Calculations on a sheet of SnGeS2Se2 (P21/m) (4 layers) with r2SCAN+rVV10 (remark: doubtful) yield a mean electron effective mass of 0.32 electron masses.